DFT results

optB88-vdW predicts that AlMn2LaMg (I-4m2) has a DOS within ~0.2 eV of E_F of 0.806 states/eV per atom, a spin polarisation near the Fermi level of -7.49 % and a largest on-site spin moment of 1.248 μ_B.

PET-OMat-S (machine-learned potential) predicts that Ga4In2N3Sb3 (P3m1) has a lowest zone-centre optic mode frequency (negative when imaginary) of 24.69 cm^-1.